* TiIr2Al5 [I4/mmm]: HSE12 lowest optical phonon at the zone centre (negative if imaginary) 117.1 cm⁻¹
* hexagonal intermetallic TaNiGa [P-62m]: SevenNet-l3i5 (machine-learned potential) (remark: doubtful: it relaxed to a cell whose proportions differ from the given one's by over 8%) lowest optical phonon at the zone centre (negative if imaginary) 73.27 cm⁻¹